Calculated properties

When an O atom (neighbours Ga at 1.82 Å (which has 4 O), Ga at 1.86 Å (4 O), Zn at 1.96 Å (4 O); 3.9 Å from the defect) at an O vacancy with one H 2.3 Å away (charge -1; as H on metal; the missing O was bonded to 2 Ga and 1 Zn; the metals nearest to the vacant site are Zn at 1.2 Å, Ga at 1.7 Å, Ga at 2.5 Å, Ga at 3.0 Å and Ga at 3.1 Å) in non-crystalline Ga-Zn oxide of metal composition Ga:Zn = 2:1 is calculated with LAK ΔSCF on r2SCAN geometries (remark: not checked against measurements; a learned potential made the glass; metals trap two of the electrons; without the cell's charged background, about 0.2 eV higher per unit of positive charge), the E_B(O 1s) − ⟨E_B(O 1s, defect-free film)⟩ is -0.41 eV. When Si on Zr's site next to Si on Zr's site in monoclinic ZrO2 [P21/c] (charge +1, C1 symmetry) is calculated with r2SCAN meta-GGA, the mean distance from Si to 4 O neighbours for the defect's Si with the shorter distance to its nearest O, 72-site cell, one k-point is 1.650 Å, the mean distance from Si to 3 O neighbours for the defect's Si with the longer distance to its nearest O, 72-site cell, one k-point is 1.791 Å and the total spin magnetic moment is 1 μ_B. We ran binary-encounter-Bethe (BEB) theory on G0W0 levels//ωB97X-D3(BJ) on gaseous As(tBu)Cl2 (name: (tert-butyl)dichloroarsine) (remark: not checked against measurements) and found that its electron-impact ionisation rate coefficient for Maxwellian electrons at kT = 2 eV is 4.9e-16 m³/s, its electron-impact ionisation rate coefficient for Maxwellian electrons at kT = 3 eV is 4.3e-15 m³/s, its electron-impact ionisation rate coefficient for Maxwellian electrons at kT = 5 eV is 3e-14 m³/s and its electron-impact ionisation rate coefficient for Maxwellian electrons at kT = 10 eV is 1.6e-13 m³/s. When an In atom (bonded to 5 O; to 6 O without the defect; 2.69 Å from the defect) at an O vacancy holding one H (charge +1; as H on metal; the missing O was bonded to 3 In and 1 Ga; nearest metals Ga at 1.9 Å, In at 2.3 Å, In at 2.6 Å, In at 2.7 Å and Ga at 3.6 Å) in non-crystalline In-Ga oxide of metal composition In:Ga = 1:1 is calculated with r2SCAN meta-GGA (remark: such values missed their lab check, which had only other elements; a learned potential made the glass), the C_Q(¹¹⁵In) is -440 MHz and the asymmetry parameter η of the electric field gradient tensor is 0.63. We ran binary-encounter-Bethe (BEB) theory on G0W0 levels//ωB97X-D3(BJ) on gaseous ZrF2(NH2) (name: amidodifluorozirconium) (remark: not checked against measurements) and found that its electron-impact ionisation rate coefficient for Maxwellian electrons at kT = 2 eV is 5.5e-16 m³/s, its electron-impact ionisation rate coefficient for Maxwellian electrons at kT = 3 eV is 2.9e-15 m³/s, its electron-impact ionisation rate coefficient for Maxwellian electrons at kT = 5 eV is 1.5e-14 m³/s and its electron-impact ionisation rate coefficient for Maxwellian electrons at kT = 10 eV is 6.7e-14 m³/s. We ran ωB97M-V/SMD//B3LYP-D4 on TS1 for Cd–S cleavage by HBr in the CdS cluster model Cd(OH)(H₂O)₂-SH in aqueous solution (3 further explicit waters, etchant at 1 mol/L, its parts already together, a path on which the metal first binds the new group; at this point: Cd-Br forms) and found that its WBI of the Cd–S bond to the leaving group is 0.37, its intrinsic atomic orbital partial charge on the central cadmium atom is 1.47 e, its leaving-sulfur IAO charge is -0.77 e and its WBI of the forming Cd–Br bond is 0.06. When a shorted capacitor of polar (Pca21) Hf0.5Zr0.5O2 (111) between Ru(0001) electrodes (6 cation planes thick, ordered alloy, hcp Ru strained to fit the film, abrupt single-domain model, polarization counted from cubic fluorite, with Zr in place of all the outermost cations at its top interface, polarized toward the top interface) is calculated with HSE06 band edges on the r2SCAN+rVV10 line-up (remark: this method missed its lab check), the Φ_n (P pointing away from the interface) is 2.25 eV, the φ_Bn at the interface where P points from the film into the electrode is 2.52 eV, the φ_Bp at the interface where P points from the electrode into the film is 3.49 eV and the hole barrier Φ_h at the interface with positive bound polarization charge is 3.22 eV. When Ti on Ga's site next to Zn on Ga's site in beta-Ga2O3 [C2/m] (charge 0, on the Ga site with 6 O at 1.94 to 2.07 Å, atom: Ti with 6 O at 1.82 to 2.15 Å, part of the defect) is calculated with r2SCAN ΔSCF (remark: such values missed their lab check, which had only other elements), the Ti 2p BE shift referenced to the titanium-on-gallium defect with charge +1 is -0.59 eV, the initial-state component of the Ti 2p XPS chemical shift, referenced to titanium substituting for gallium in the +1 charge state is -0.61 eV and the core-hole screening contribution to the Ti 2p binding-energy shift with respect to substitutional Ti_Ga with charge +1 is 0.02 eV. We ran r2SCAN meta-GGA on a Zn atom (bonded to 5 O; to 4 O without the defect; 2.55 Å from the defect) at an O vacancy (charge +2; the missing O was bonded to 4 Zn; nearest metals Zn at 1.8 Å, Zn at 2.1 Å, Zn at 2.4 Å, Zn at 2.5 Å and Ga at 3.0 Å) in non-crystalline Ga-Zn oxide of metal composition Ga:Zn = 1:1 (remark: such values missed their lab check; a learned potential made the glass; the sign means little, as η is near 1) and found that its ⁶⁷Zn NQCC (C_Q) is 17.5 MHz and its asymmetry parameter η of the electric field gradient tensor is 0.91. We ran RPBE ΔSCF on r2SCAN+rVV10 geometries on a C atom (in CO; bonded to O, and to 3 W of the surface) of reacted Mo(CO)6 (split into C5MoO5 (on O) and CO (on W)) on W(110), with half a layer of O in threefold hollows (2×1) (coverage 0.88 per nm²) (remark: not checked against measurements; other products may be lower) and found that its C 1s core-level shift (work function of the adsorbate-free surface added) with respect to C bound to O and Mo in gaseous molybdenum hexacarbonyl is -3.13 eV. When an MFM capacitor at V = 0 (film: Pca21 Hf₀.₅Zr₀.₅O₂ (001), both electrodes: W (110)) (8 cation planes thick, ordered alloy, bcc W strained to fit the film, abrupt single-domain model, polarization counted from cubic fluorite, with Mo in place of all the outermost cations and 1 O added for each outermost cation at its top interface) is calculated with PBEsol on r2SCAN+rVV10 geometries (remark: not checked against measurements; an energy is sensitive to spin), the excess energy of the P↑ state over the P↓ state is -1.08 J/m^2. We ran HSE06 hybrid DFT on Mg_B in c-BN (spin state with total moment 2 μB for defect charge +1 and 1 μB for defect charge 0) and found that its (1+/0) level relative to the valence band maximum is 0.07 eV and its (1+/0) level's depth below the conduction band minimum is 5.71 eV. When Cr migration by the interstitial mechanism in Ta [Im-3m] is calculated with PBEsol on r2SCAN geometries (remark: the same calculation in r2SCAN missed its lab check), the maximum saddle-point energy along the path, referenced to the guest atom on a substitutional site is 3.62 eV. When the etch step SOCl2(g) → Cl (on 2 Hf) + SOCl (on 2 Hf and 1 O), with the surface's Hf-O parted (SOCl2 breaking its S-Cl bond) on bare monoclinic HfO2(001) (1.06 nm² cell) is calculated with rev-vdW-DF2//r2SCAN+rVV10 (remark: not checked against measurements; the surface is metastable, as it has a lower form), the adsorption energy before reaction (negative if bound) is -1.21 eV and the reaction energy ΔE_r from the isolated reactants to the product is -2.72 eV. We ran r2SCAN+rVV10 on the band of the antisymmetric deformation of CH3 bonded to three Mo (mixed with the umbrella of CH3 bonded to three Mo; the lower in wavenumber of 2 such; one mode per cell) at the reacting site before the step Me* → CH2* + H* (earlier: Me is adsorbed alone) on bare Mo(110) (1.1 nm² cell) (remark: such values missed their lab check in r2SCAN+rVV10) and found that its harmonic normal-mode frequency is 1296 cm⁻¹ and its ω_harm (D in place of H) is 955 cm⁻¹. When Zr_Ga in zinc-blende GaP [F-43m, #216] (spin state with total moment 0 μB for defect charge +1 and 1 μB for defect charge 0) is calculated with HSE06 hybrid DFT, the configuration coordinate displacement ΔQ for the +1/0 transition is 1.13 amu^½ Å and the largest shift in atomic position between the relaxed +1 and 0 charge states is 0.04 Å. We ran LAK on r2SCAN geometries on an O atom (bonded to 2 In and 2 Ga; 3.69 Å from the defect) at an O vacancy (charge +2; the missing O was bonded to 1 In and 2 Ga; nearest metals Ga at 2.1 Å, In at 2.1 Å, Ga at 2.2 Å, Ga at 2.6 Å and Ga at 3.4 Å) in non-crystalline In-Ga oxide of metal composition In:Ga = 1:2 (remark: such values missed their lab check; a learned potential made the glass; the sign means little, as η is near 1) and found that its ¹⁷O QCC (C_Q) is -1.48 MHz. When NbBr₅ on NbSi₂(10-12) with Si termination and an Nb precoverage of 16.9 per nm² (surface cell area 1.53 nm²) is calculated with RPBE//rev-vdW-DF2 (remark: the same calculation in rev-vdW-DF2 missed its lab check on clean surfaces; the surface itself rearranges; a bond is so stretched that an adsorbate may be little more than its pieces; the layer rearranges into a lower form than its reference; an adsorbed state may be short-lived; it may split as it lands; the layer is metastable), the surface binding energy of the adsorbate, E_b (negative if bound) is -5.12 eV. We ran HSE06 hybrid DFT on the (Ga_Si + Se_Si) complex in c-Si (charge 0, spin 1/2, about C3v symmetry, nucleus: Se with 3 Si at 2.49 Å and 1 Ga at 2.63 Å, part of the defect, 2.49 Å from the atom with the most spin) (remark: probably depends on the cell's size; the isotropic part lacks core polarization; in a test radical the isotropic part was over 25% off the all-electron value) and found that its smallest-magnitude principal value of the ⁷⁷Se hyperfine tensor is 1296 MHz, its principal Se-77 HFCC of intermediate magnitude is 1296 MHz and its principal ⁷⁷Se hyperfine coupling constant (largest in magnitude) is 1341 MHz. We ran harmonic transition-state theory on RPBE//rev-vdW-DF2 on the reaction Ru(acac)2(CO)2* → Ru(CH3C(O)CHC(CH2)O)(acac)(CO)2* + H* on Ru(0001) precovered with 5.0 CH3 per nm² (1.59 nm² cell, acac: acetylacetonate) (remark: any barrier to entering the layer is left out; may be too fast, as any rise to the separated fragments isn't counted) and found that its log10 of the reactive sticking coefficient at 300 °C, neglecting site blocking by the layer is -31.1. We ran DD-RSH-CAM on Ti_B in Al₇BN₈ [Cm, #8] (atomically ordered alloy) (remark: a charge may not be stable; the carriers may be the host's own; this method missed its lab check) and found that its lowest stable charge state q is -3 e. We ran r2SCAN meta-GGA on an O atom (bonded to 4 In; 2.38 Å from the defect) at interstitial H (charge -1; as a hydroxyl; nearest metals In at 2.5 Å, In at 2.6 Å, In at 2.8 Å, In at 2.9 Å and In at 3.3 Å) in amorphous In-Zn oxide (In:Zn = 1:2) (remark: such values missed their lab check; a learned potential made the glass; metals trap two of the electrons, and in HSE06 such forms are almost never as stable as charge +1; includes a lasting rearrangement of the glass) and found that its ¹⁷O QCC (C_Q) is 1.81 MHz and its asymmetry parameter η of the electric field gradient tensor is 0.36. When an N atom (bonded to 2 C and Ta; accepting an H bond from O; one of 3 alike) of intact adsorbed Ta(NtBu)(NMe2)3 on hydroxylated α-Al₂O₃(0001) slab carrying 15.3 bridging OH groups per square nanometer of surface (surface concentration Γ = 0.73 nm⁻²) is calculated with r2SCAN+rVV10, the internuclear distance of the nitrogen-carbon bond is 1.46 Å, the internuclear distance of the nitrogen-tantalum bond is 2.04 Å, the H···acceptor distance of the hydrogen bond accepted from O is 1.91 Å and the height above the topmost non-hydrogen atom of the adsorbate-free surface is 2.7 Å. We ran r2SCAN+rVV10 on the removal of one surface atom as ZrBr(g) on initially bare ZrN(100), after adsorbing 7.2 Br per nm² (0.84 nm² cell) (remark: not checked against measurements; an upper bound) and found that its lowest-energy removal cost among the sites examined, any ligands taken off the surface is 7.95 eV.